crystal  symmetry  case  functional  remark  volume [Å³/atom]
SnSi5  P3m1, trigonal  -  DFT-r2SCAN  -  22.3
CsZnP  P6_3/mmc, hexagonal  -  DFT-r2SCAN  -  28.3
K2YO6I  Fm-3m  +1% biaxial strain in the (001) plane  DFT-PBEsol  -  14.1
InB4AsSb4  R3m, rhombohedral  -  PET-OMat-S (machine-learned potential)  -  20.7
CdCo2O3  P3m1, trigonal  -  MACE-MPA-0 (machine-learned potential)  not the ground state  13.6
Cs2HgGeSe4  I-4, tetragonal  -  DFT (LDA)  -  31.9
ordered Y3Al0.5Ga0.5Se2  C2/m, monoclinic  -  DFT-HSE06  -  24.7
O3-sodium cobalt oxide  R-3m, rhombohedral  biaxial ε_∥ = +2%, (0001) plane  DFT-PBEsol  -  9.6
RbKZrF6  P312, trigonal  -  PET-MAD-S 1.6 (machine-learned potential)  -  20.8
K3ScNb2O8  P-3m1, trigonal  -  DFT-PBEsol  -  16.2
HfNi6Sn  P-6m2, hexagonal  -  SCAN+rVV10  -  12.3
Zr3SSe5  P3m1  -1% biaxial strain in the (0001) plane  PET-OMat-S+D3(BJ) (machine-learned potential)  -  23.6